DFT results

According to r2SCAN+rVV10, a-As29Ge22Sb10Te39 (remark: a learned potential made the glass) has a density of 5.389 g/cm³, a Young's modulus of 26.2 GPa, a mean coordination of 2.88, a mean bond length of 2.636 Å and a formation energy of 0.0666 eV/atom.

At the r2SCAN+rVV10 level, a-B0.75N0.25 (mass density 1.995 g cm⁻³) (remark: a learned potential made the glass) shows a Young's modulus of 211 GPa, a mean coordination of 4.23, a mean bond length of 1.667 Å, a formation energy of -0.286 eV/atom and a pressure of -4.6 GPa.